Computed values

| compound | symmetry | theory | result |
|---|---|---|---|
| TiMnRhSi | F-43m | r2SCAN + SOC | valence-band ΔSO 0.008 eV; energy separation of the spin-split valence bands 0.00 meV; CB spin splitting 0.00 meV |
| rubidium hexaiodotellurate | Fm-3m | r2SCAN + SOC | valence-band ΔSO 0.51 eV; energy separation of the spin-split valence bands 0.00 meV; α (VB spin splitting) 0.00 eV Å; CB spin splitting 0.00 meV; SOC-induced spin-splitting parameter α (conduction band) 0.00 eV Å |
| ordered Mg0.5Cd0.25Zn0.25S | I-42m | r2SCAN + SOC | valence-band ΔSO 0.066 eV; energy separation of the spin-split valence bands 0.00 meV; CB spin splitting 0.00 meV |
| AuInI4 | I-4 | r2SCAN + SOC | valence-band ΔSO 0.51 eV; energy separation of the spin-split valence bands 4 meV; α (VB spin splitting) 0.16 eV Å; CB spin splitting 5 meV; SOC-induced spin-splitting parameter α (conduction band) 0.19 eV Å |
| Ti2Pd2GaSb | I-42d | r2SCAN + SOC | valence-band ΔSO 0.10 eV; energy separation of the spin-split valence bands 0.00 meV; CB spin splitting 6 meV; SOC-induced spin-splitting parameter α (conduction band) 0.14 eV Å |
| SrYCoO4 | Cmcm | r2SCAN + SOC | valence-band ΔSO 0.083 eV; energy separation of the spin-split valence bands 0.00 meV; α (VB spin splitting) 0.00 eV Å; CB spin splitting 0.00 meV; SOC-induced spin-splitting parameter α (conduction band) 0.00 eV Å |
| ordered Mg0.25Cd0.5Zn0.25Te | I-4 | r2SCAN + SOC | valence-band ΔSO 0.84 eV; energy separation of the spin-split valence bands 0.00 meV; CB spin splitting 0.00 meV |
| CdBeS2 | I-42d | r2SCAN + SOC | valence-band ΔSO 0.077 eV; energy separation of the spin-split valence bands 0.00 meV; α (VB spin splitting) 0.10 eV Å; CB spin splitting 0.00 meV |
| Na6Cl5F | C2/m | r2SCAN + SOC | valence-band ΔSO 0.10 eV; energy separation of the spin-split valence bands 0.00 meV; α (VB spin splitting) 0.00 eV Å; CB spin splitting 0.00 meV; SOC-induced spin-splitting parameter α (conduction band) 0.00 eV Å |
| CaMg2Sb2 | P-3m1 | r2SCAN + SOC | valence-band ΔSO 0.66 eV; energy separation of the spin-split valence bands 0.00 meV; α (VB spin splitting) 0.00 eV Å; CB spin splitting 0.00 meV; SOC-induced spin-splitting parameter α (conduction band) 0.00 eV Å |
| CdGa2SnAs4 | I-42m | r2SCAN + SOC | valence-band ΔSO 0.32 eV; energy separation of the spin-split valence bands 0.00 meV; α (VB spin splitting) 0.12 eV Å; CB spin splitting 0.00 meV; SOC-induced spin-splitting parameter α (conduction band) 0.15 eV Å |
| Rb2NaScCl6 | Fm-3m | r2SCAN + SOC | valence-band ΔSO 0.065 eV; energy separation of the spin-split valence bands 0.00 meV; α (VB spin splitting) 0.00 eV Å; spin-orbit split-off energy of the conduction band 0.020 eV; CB spin splitting 0.00 meV |
| halite (sodium chloride) | - | r2SCAN + SOC | valence-band ΔSO 0.13 eV; energy separation of the spin-split valence bands 0.00 meV; α (VB spin splitting) 0.00 eV Å; CB spin splitting 0.00 meV; SOC-induced spin-splitting parameter α (conduction band) 0.00 eV Å |
| (NH4)2SeBr6 | Fm-3m | r2SCAN + SOC | valence-band ΔSO 0.27 eV; energy separation of the spin-split valence bands 0.00 meV; α (VB spin splitting) 0.00 eV Å; CB spin splitting 0.00 meV; SOC-induced spin-splitting parameter α (conduction band) 0.00 eV Å |
| ordered AgI0.25Br0.25Cl0.5 | I-4 | r2SCAN + SOC | valence-band ΔSO 0.15 eV; energy separation of the spin-split valence bands 0.00 meV; α (VB spin splitting) 0.09 eV Å; CB spin splitting 0.00 meV |
| Ba6TeS5 | C2/m | r2SCAN + SOC | valence-band ΔSO 0.39 eV; energy separation of the spin-split valence bands 0.00 meV; α (VB spin splitting) 0.00 eV Å; CB spin splitting 0.00 meV; SOC-induced spin-splitting parameter α (conduction band) 0.00 eV Å |